Simulation summary

triclinic CuSb2F12 (copper(II) hexafluoroantimonate) in No. 2, (001) surface, F termination above F and SbF by r²SCAN+rVV10 -> E_surf 0.15 J/m2